Computed values

Task: estimate the r2SCAN meta-GGA result for NbO [Pm-3m, No. 221] (pressurized to 10 GPa).
Answer: lattice constant a 4.167 Å, density 7.496 g/cm³, mean distance to the nearest neighbour 2.084 Å, shortest distance from O to its first shell of neighbours 2.084 Å, longest distance from O to its first shell of neighbours 2.084 Å and change in volume -3.503 %
As measured, NbO (NaCl type, Pm-3m) at ambient pressure has a = 4.21 Å. As measured, NbO (Pm-3m) at ambient pressure has a density of 7.26 g/cm³ (293 K).

Task: estimate the GGA-PBEsol result for Pt3Ni2Au [P4/mmm, No. 123].
Answer: lattice constant a 2.732 Å, lattice constant c 11.16 Å, density 17.92 g/cm³, mean distance to the nearest neighbour 2.608 Å, shortest distance from Pt to its first shell of neighbours 2.579 Å and longest distance from Pt to its first shell of neighbours 2.877 Å

Task: estimate the r2SCAN meta-GGA result for RhAl3 [Pm-3n, No. 223].
Answer: lattice constant a 4.869 Å, density 5.290 g/cm³ and mean distance to the nearest neighbour 2.506 Å

Task: estimate the r2SCAN meta-GGA result for Cd2Hg2SSe3 [P3m1, No. 156].
Answer: lattice constant a 4.313 Å, lattice constant c 14.06 Å, density 6.559 g/cm³ and mean distance to the nearest neighbour 2.622 Å